Crystal & Space group & Case & Method & Bond length N-Hf (at the defect) [Å] & Net spin moment [μB] \\
\hline
hexagonal La2O3 & No. 164 & complex of a N atom occupying an O lattice site and a Hf atom occupying a La lattice site, 0 charge state, O site with coordination number 4, point group C3v & DFT (r2SCAN) & 1.961 & 0 \\